Calculated properties

compound; space group; case; functional; remark; result
MgCd2S3(010) surface; No. 36; 3.5 Å film; hybrid DFT (HSE06); -; theoretical minimum direct band gap 3.552 eV
IrAgGe2; Pmn21; (100) surface, 3.7 Å film; DFT (PBEsol); -; γ_surf 1.1 J m⁻²
TiSnPtS6; R3; sheet, 4 layers; r2SCAN+D3(BJ); -; energy of cleavage 0.4 J m⁻²
Ba2SrFe2SnO9; P-3m1; -; rMS-RPBEl; -; net magnetization 0.5 μB per atom
Cd6HgS4Se3; No. 160; point defect Hg(S)^0 (site 1 of 4), 42-atom cell, from the pure elements; MACE-MPA-0+D3(BJ) (machine-learned potential); -; formation energy E_f 2.8 eV
Ni3Cu2Al5; No. 65; -; DFT (PBEsol); -; N(E) within ~0.2 eV of E_F 0.259 states/eV per atom
Ta2Ru5Al3; No. 2; point defect Hg(Al) (site 1 of 2), 1 in 9; DFT (r2SCAN); -; N(E) within ~0.4 eV of E_F 0.402 states/eV per atom
SrRuO3; No. 167; point defect V(O)^0, 30-atom cell, from the pure elements; DFT (PBEsol); doubtful; formation energy E_f 3.6 eV
ilmenite MgTiO3; -; point defect Na(Mg), 1 in 8; MACE-MPA-0 (machine-learned potential); -; energy of substitution 3.3 eV
ordered Cs0.5Li0.5Cl; No. 129; point defect Se(Cl) (6-fold site), 1 in 16; r2SCAN+D4; -; "net spin magnetic moment per cell 1 μ_B; largest on-site spin moment 0.592 μ_B"
TaW3S7Se; No. 6; point defect V(S)^0 (site 6 of 7), 24-atom cell; rVV10; -; N(E) within ~0.4 eV of E_F 0.343 states/eV per atom
Pb3Sn2Se2Te3; C2/m; -; DFT (PBEsol); -; cell volume per atom 30 Å³ per atom